First-principles data

r2SCAN+rVV10 run on BaPb2Sb2 [R-3m] finished: total magnetic moment per atom = 0.0 μB per atom
r2SCAN+rVV10 run on HgNbO3 [P-3] finished: total magnetic moment per atom = 0.0 μB per atom
DFT (PBEsol) run on MgN6 (magnesium azide) [P6_3/m] finished: total magnetic moment per atom = 0.0 μB per atom
r2SCAN+rVV10 run on Na2RuONBr5 [Pnma] finished: total magnetic moment per atom = 0.0 μB per atom
r2SCAN+rVV10 run on KNaTe [Pnma] finished: total magnetic moment per atom = 0.0 μB per atom
r2SCAN+rVV10 run on CuCl (cuprous chloride) [Pa-3] finished: total magnetic moment per atom = 0.0 μB per atom
r2SCAN+rVV10 run on ThSnSb [P4/nmm] finished: total magnetic moment per atom = 0.0 μB per atom
r2SCAN+rVV10 run on InSb3Te2 [P-3m1] finished: total magnetic moment per atom = 0.0 μB per atom
r2SCAN meta-GGA run on YRhGeH2 [P6_3/mmc] finished: total magnetic moment per atom = 0.0 μB per atom
r2SCAN meta-GGA run on Ca2GaSiC6 [P-6m2] finished: total magnetic moment per atom = 0.0 μB per atom
HSE06+D3 run on KAgCO3 (potassium silver carbonate) [P-6] finished: total magnetic moment per atom = 0.0 μB per atom
r2SCAN meta-GGA run on NaLiW2N2F8 [P-4] finished: total magnetic moment per atom = 0.0 μB per atom
HSE06 hybrid DFT run on Na2LiBN2 [I4/mmm] finished: total magnetic moment per atom = 0.0 μB per atom
r2SCAN meta-GGA run on LiAuF4 (lithium tetrafluoroaurate) [C2/m] finished: total magnetic moment per atom = 0.0 μB per atom
r2SCAN meta-GGA run on Rh3Pt7H2 [R-3m] (remark: the magnetic order is undecided) finished: total magnetic moment per atom = 0.4 μB per atom
r2SCAN meta-GGA run on Li4NH (lithium nitride hydride) [R-3m] finished: total magnetic moment per atom = 0.0 μB per atom
r2SCAN+rVV10 run on Cs3Sb2Br9 (cesium antimony bromide) [P-3m1] finished: total magnetic moment per atom = 0.0 μB per atom
DFT (PBEsol) run on Ga2O3 (gallium(III) oxide) [Cc] finished: total magnetic moment per atom = 0.0 μB per atom
r2SCAN meta-GGA run on CaTaO2N [Pmc21] finished: total magnetic moment per atom = 0.0 μB per atom
r2SCAN meta-GGA run on BrCl (bromine chloride) [Aem2] finished: total magnetic moment per atom = 0.0 μB per atom
r2SCAN meta-GGA run on CaZnAs4 [F222] finished: total magnetic moment per atom = 0.0 μB per atom
r2SCAN meta-GGA run on BaZnF4 (barium zinc fluoride) [I4_1/a] finished: total magnetic moment per atom = 0.0 μB per atom
r2SCAN meta-GGA run on RuP8 [C2/m] finished: total magnetic moment per atom = 0.0 μB per atom
optB86b-vdW run on GeAs2Te4 [R-3m] finished: total magnetic moment per atom = 0.0 μB per atom